DFT results

CuAu3 in Pm-3m; WC (remark: doubtful); density of states within about 0.2 eV of the Fermi level 0.248 states/eV per atom
GaPtMn in F-43m, on the lattice of MnPtSb; DFT-PBE; density of states within about 0.2 eV of the Fermi level 0.919 states/eV per atom; mean Fermi velocity 3.676 10⁵ m/s; spin polarisation near the Fermi level -51.42 %; largest spin moment on one atom 3.803 μB
Mo2WNb in P2/m, -2% biaxial strain in the (001) plane; WC; density of states within about 0.2 eV of the Fermi level 0.478 states/eV per atom; mean Fermi velocity 7.260 10⁵ m/s
Ni3Sn3Si in Cm; DFT-PBEsol; density of states within about 0.2 eV of the Fermi level 0.384 states/eV per atom
PdCo2Si6 in P-3m1, on the lattice of Co2NiSi6; MS2; density of states within about 0.2 eV of the Fermi level 0.210 states/eV per atom
Hf2MoTi2N5 in Imm2; DFT (LDA); density of states within about 0.2 eV of the Fermi level 0.497 states/eV per atom
RuNiAl4 in I4/mmm, -0.5% biaxial strain in the (001) plane; DFT-PBEsol; density of states within about 0.2 eV of the Fermi level 0.463 states/eV per atom; energy relative to the unstrained cell 0.699 meV/atom; mean in-plane stress, positive in tension -1.351 GPa
B4N3As in Pmm2, +1% biaxial strain in the (100) plane; SCAN; density of states within about 0.2 eV of the Fermi level 0.021 states/eV per atom; energy relative to the unstrained cell 3.225 meV/atom; mean in-plane stress, positive in tension 7.113 GPa
ReWSe4 in P-6m2; r2SCAN+rVV10; density of states within about 0.2 eV of the Fermi level 0.546 states/eV per atom
YCaAsS in P4/mmm; rev-vdW-DF2; density of states within about 0.2 eV of the Fermi level 0.030 states/eV per atom; shear modulus (Hill average) 49.98 GPa; Young's modulus (Hill average) 121.0 GPa; elastic constant C11 131.9 GPa; elastic constant C12 58.46 GPa; elastic constant C13 21.95 GPa
Ta2Br in C2/m; DFT (LDA); density of states within about 0.2 eV of the Fermi level 0.778 states/eV per atom; mean Fermi velocity 3.700 10⁵ m/s
MoCrN2 in P-3m1; TPSS; density of states within about 0.2 eV of the Fermi level 0.672 states/eV per atom; mean Fermi velocity 4.391 10⁵ m/s